DFT results

Calculations on trigonal Ba₄SrTa₄O₁₅ (space group P3̄m1, trigonal) with PBEsol (remark: doubtful: the cell and its end members may not have kept one structure) yield a Ba₅Ta₄O₁₅–Sr₅Ta₄O₁₅ mixing energy (P3̄m1 endmembers as reference) of -0.047 meV per atom.

With r²SCAN, we obtain for trigonal BaSr₄Ta₄O₁₅ (space group P3m1, trigonal) (remark: doubtful: the cell and its end members may not have kept one structure) a Ba₅Ta₄O₁₅–Sr₅Ta₄O₁₅ mixing energy (P3̄m1 endmembers as reference) of -2.441 meV per atom.